First-principles data

LAK ΔSCF on r²SCAN geometries gives a Ga atom (with a share of the trapped electrons; neighbours O at 1.87, 1.90 and 2.02 Å; nearest metal Zn at 2.52 Å; 3.63 Å from the defect) at interstitial H (charge -1; as a hydroxyl; nearest metals Ga at 2.4 Å, In at 2.8 Å, Zn at 2.9 Å, Zn at 3.0 Å and Ga at 3.6 Å) in In-Ga-Zn oxide (amorphous, 3:2:1 metal atomic ratio) (remark: not checked against measurements; a learned potential made the glass; it may ionize in a larger cell; metals trap two of the electrons, and in HSE06 such forms are almost never as stable as charge +1; includes a lasting rearrangement of the glass; without the cell's charged background, about 0.2 eV higher per unit of positive charge) a Ga 2p BE shift vs. mean Ga BE of the defect-free film of -0.91 eV. r²SCAN ΔSCF on HSE06 geometries gives a Ga atom (bonded to 4 N at 1.95 to 1.96 Å; 3.4 Å from the defect's centre; 4.2 Å into the Al0.25Ga0.75N from the interface at the Ga face (0001) of GaN) (the lower in binding energy of 2 such) at interstitial H (charge +1; 5.3 Å into the Al0.25Ga0.75N from the interface at the Ga face (0001) of GaN) in a stack of commensurately strained Al0.25Ga0.75N on (0001) GaN (remark: atoms' shifts narrowly missed their lab check; one small model of the interface; the alloy is an ordered stand-in; includes this model's interface dipole) a Ga 2p binding energy shift referenced to the average in the interior of defect-free GaN of 0.42 eV. PBEsol ΔSCF on r²SCAN geometries predicts that In on Ga's site next to interstitial H in beta-Ga2O3 (C2/m) (charge +1, on the Ga site with 6 O at 1.94 to 2.07 Å, atom: Ga with 4 O at 1.81 to 1.93 Å, 2.3 Å from the defect) (remark: such values missed their lab check, which had only other elements) has a gallium 2p core-electron binding energy minus its value at the same site in the defect-free lattice of 0.75 eV and a Ga 2p XPS chemical shift vs. the mean of all gallium sites in the defect-free crystal of 0.82 eV. LAK ΔSCF on r²SCAN geometries gives a Ga atom (neighbours O at 1.81, 1.87, 1.99 and 2.08 Å; H at 1.59 Å; nearest metal Ga at 3.04 Å; 1.58 Å from the defect) at an O vacancy with one H 3.2 Å away (charge -1; as H on metal; the missing O was bonded to 3 In and 1 Ga; the metals nearest to the vacant site are Ga at 1.7 Å, In at 1.8 Å, In at 2.5 Å, Ga at 3.6 Å and Ga at 3.7 Å) in a-InGaO (In:Ga = 1:1) (remark: not checked against measurements; a learned potential made the glass; metals trap two of the electrons, and in HSE06 such forms are almost never as stable as charge +1; without the cell's charged background, about 0.2 eV higher per unit of positive charge) a Ga 2p BE shift vs. mean Ga BE of the defect-free film of -0.16 eV. PBEsol ΔSCF on r²SCAN geometries predicts that a vacancy–Ga defect pair (V_O–Ga_Mg) in rocksalt MgO (charge -1, atom: Ga with 5 O at 2.31 to 2.49 Å and 8 Mg at 2.86 to 2.98 Å, part of the defect) (remark: such values missed their lab check, which had only other elements) has a Ga 2p core-level binding energy shift relative to substitutional Ga on the Mg site in charge state +1 of -2.89 eV. LAK ΔSCF on r²SCAN geometries gives a Ga atom (with a share of the trapped electrons; neighbours O at 1.87, 1.90 and 1.91 Å; nearest metal Ga at 2.65 Å; 1.56 Å from the defect) at an O vacancy (charge 0; the missing O was bonded to 3 Ga; nearest metals Ga at 1.5 Å, Ga at 1.6 Å, Ga at 2.2 Å, Ga at 3.1 Å and Zn at 3.5 Å) in a-GaZnO (Ga:Zn = 5:1) (remark: not checked against measurements; a learned potential made the glass) a Ga 2p BE shift vs. mean Ga BE of the defect-free film of -1.02 eV.